First-principles data

Calculations on a defect pair of a vacancy on the O sublattice and Ga-site Al in monoclinic gallium sesquioxide (mean bond lengths 1.91 Å to the 3 Ga neighbours of the O site and 2.00 Å to the 6 O neighbours of the Ga site, net magnetization 0 μB at charge +2 and 1 μB at charge +1, metastable configuration of charge +2) with HISS (remark: one charge is never the lowest (negative U); the pair isn't bound at some charges; one vibration describes it poorly; the host also self-traps holes; such barriers missed their lab check, and real ones can be far lower) yield a height of the crossing point above the initial-state minimum in the configuration coordinate diagram, hole capture at q = +1 of 0.86 eV.